1. monoclinic Ba2Sc2O2Te3 (space group C2/m): vdW-DF2 orientationally averaged effective hole mass (harmonic average) 0.356 m0
2. tetragonal intermetallic ZrTiPd2(110) slab (space group P4/mmm), 10.8 Å thick film: HSEsol work function Φ 3.89 eV
3. La2Ni3ZnSi4 (space group P-4m2), neutral Si vacancy (site 3 of 3), 30-atom cell: r²SCAN DOS within ~0.4 eV of E_F 0.472 states/eV per atom
4. Zr5BN4 (space group I4/m), Ti substituting for Zr (next to 1 B and 5 N), 1 in 15: r2SCAN+D3(BJ)-ATM DOS within ~0.4 eV of E_F 0.278 states/eV per atom
5. orthorhombic Hf2TaMoSi2 (hafnium tantalum molybdenum silicide) (space group Pmc2_1), (110)-oriented surface, 9.7 Å thick film: r²SCAN DOS within ~0.2 eV of E_F 0.584 states/eV per atom
6. orthorhombic Ga2GeO5 (space group Pnnm), Re_Ga (6-fold site), 1 out of 8: TM (remark: doubtful: the moment doesn't fit the electron count, so bands are partly filled on this k-mesh) calculated widest gap in the density of states around E_F 2.137 eV, calculated energy of the lowest unoccupied state relative to the highest occupied state 0.000 eV
7. tetragonal Rh5Ge7 (rhodium germanide) (space group I4mm), neutral V_Rh (5-fold site), periodic cell with 36 atoms: r²SCAN (remark: doubtful: the average over energy may be far from the value at the Fermi level itself, and can even change the other way) DOS within ~0.4 eV of E_F 0.420 states/eV per atom
8. hexagonal intermetallic LaTa6Sn6 (space group P6/mmm), neutral V_Ta, 26-site supercell, all Δμ = 0 relative to the elemental phases: BLYP (remark: doubtful: it includes the strain energy of another functional's geometry) ΔE_f 1.13 eV
9. SrCa3Cu4 (space group P3m1), (11-20) surface, 8.3 Å film: SevenNet-l3i5 (machine-learned potential) surface energy σ 0.45 J/m²
10. tetragonal intermetallic MnFe2Pd4Ni5 (space group P4/mmm): GGA-PBEsol bulk modulus K 207 GPa
11. ZrTaSe4 (space group P-3m1), Br substituting for Se (next to 3 Ta), 1 in 16: HSE06+D3(BJ) substitutional energy -0.48 eV
12. cubic intermetallic Nb3Ni (space group Pm-3n): DFT-LDA DOS within ~0.4 eV of E_F 1.151 states/eV per atom